Simulation summary

Within DFT (LDA), the BaGeAs(11-20) surface [P-6m2] (9.2-Å-thick slab) is found to have a specific surface energy of 0.5 J/m2.

Zr$_3$Nb$_3$Au$_2$ [R32] was studied in optB88-vdW, where its computed VBM–CBM gap equals 0.0 eV.

Within DFT-PBEsol, sulfur on the fluorine site (S$_{F}$) (4-fold site) in Tl$_5$F$_3$Br$_2$ [C2/m] (1-in-9 replacement) is found to have a lattice parameter along the a axis of 14.69 Å, a lattice parameter b of 4.220 Å, a unit-cell edge length c of 10.05 Å, an average of the 4 shortest interatomic distances from the doping site of 2.821 Å and a per-atom volume change ΔV/V$_0$ of -1.827 %.

Cadmium on the zinc site (Cd$_{Zn}$) in Y$_3$Zn [P4/mmm] (1-in-8 replacement) was studied in optPBE-vdW, where its DOS near E$_F$ (about ±0.4 eV) equals 1.333 states/eV per atom.

Within r²SCAN+rVV10, molybdenum on the aluminum site (Mo$_{Al}$) in vanadium aluminium carbide MAX phase [P6$_3$/mmc] (1-in-8 replacement) is found to have a DOS near E$_F$ (about ±0.4 eV) of 0.552 states/eV per atom.

the Hf$_4$Se(100) surface [I-42d] (8.2-Å-thick slab) was studied in DFT-PBEsol, where its DOS near E$_F$ (about ±0.2 eV) equals 1.200 states/eV per atom.

C substituting for N in Co3CuN [Pm-3m] (1 in 8) was studied in r²SCAN+rVV10, where its ΔE$_{sub}$ equals 0.8 eV.

TiMo$_2$ [I4/mmm] was studied in DFT-r2SCAN, where its lattice parameter along the a axis equals 3.136 Å and its unit-cell edge length c equals 9.571 Å.

Within r²SCAN+D3(BJ)-ATM, the neutral arsenic vacancy (V$_{As}$) (site 2 of 3) in Al$_6$P$_2$As$_3$Sb [Pmm2] (24-atom host supercell) is found to have a computed E$_{LUMO}$ − E$_{HOMO}$ of 0.000 eV.

Within TM, calcium on the magnesium site (Ca$_{Mg}$) in Mg$_3$Ir$_2$CuIn$_3$ [P-62m] (1-in-9 replacement) is found to have a DOS near E$_F$ (about ±0.4 eV) of 0.421 states/eV per atom.

A neutral sodium interstitial (Na$_{i}$) in Na$_2$RhF$_6$ [P-31m] (27-atom host supercell) was studied in DFT-r2SCAN, where its computed width of the largest electronic gap close to E$_F$ equals 2.092 eV and its computed E$_{LUMO}$ − E$_{HOMO}$ equals 0.000 eV.

The (0001) surface of Co [P6/mmm] (5.6 Å film) was studied in PBEsol+DMFT, where its largest long-lived d-shell local moment in the paramagnetic state equals 1.441 μ_B, its max. instantaneous d moment equals 1.831 μ_B and its quasiparticle mass enhancement 1/Z equals 2.843.

The (10-11) surface of Co3Al4 [R-3m] (3.4 Å film) was studied in r²SCAN+rVV10, where its DOS near E$_F$ (about ±0.2 eV) equals 0.517 states/eV per atom, its spin polarisation in the vicinity of the Fermi level equals -40.24 % and its highest spin moment of any atom equals 1.205 μ_B.

The (110) surface of MoIr2Al [P4/mmm] (4.0 Å film) was studied in DFT-r2SCAN, where its DOS near E$_F$ (about ±0.2 eV) equals 0.881 states/eV per atom.

Within DFT-r2SCAN, BaMo3Se3 [P63/m] is found to have an enthalpy of formation of -1.0 eV per atom.

HfAu$_2$Zn [Fm-3m] was studied in PET-OMat-S (machine-learned potential), where its V/N equals 18 A^3/atom.